formula	space group	functional	mean distance from As to its 5 nearest neighbours [Å]
triclinic Bi6SbAs3Se4	P1	DFT (PBEsol)	2.948